Calculated properties

According to PET-OMAD-S (machine-learned potential), cubic LiCu2Al (Fm-3m) (with the lattice vectors of LiAg2Al) has a bulk modulus B of 34 GPa.

At the DFT (PBEsol) level, K4ZnAs2 (R-3m) shows a bulk modulus B of 16 GPa.

At the DFT (PBEsol) level, trigonal GaAlBP3 (P3m1) shows a bulk modulus B of 99 GPa.

At the PET-OMAD-S (machine-learned potential) level, cubic InGa3Sb4 (P-43m) shows a bulk modulus B of 48 GPa.

At the r2SCAN meta-GGA level, L12 YAl3 shows a bulk modulus B of 81 GPa.

At the PET-OMAD-S (machine-learned potential) level, BeH2 (P3121) shows a bulk modulus B of 29 GPa.

According to DFT (PBEsol), NbGa3 (I4/mmm) has a bulk modulus B of 138 GPa.

At the PET-OMAD-S (machine-learned potential) level, KSnP (P63mc) shows a bulk modulus B of 30 GPa.